Computed values

[r2SCAN+rVV10 with HSE06 band edges] ordered Mg₀.₇₅Cd₀.₂₅Te (space group P4̄3m, No. 215), Ti replacing Cd (Ti_Cd), alloy with an ordered atomic arrangement (remark: spin-orbit coupling matters here, and is left out; less sure for a partly filled d or f shell; the host's gap may be too narrow; this method missed its lab check): (2+/+) charge transition level above the VBM = 0.48 eV, (2+/+) charge transition level below the CBM = 2.27 eV, (+/0) charge transition level above the VBM = 1.28 eV, (+/0) charge transition level below the CBM = 1.48 eV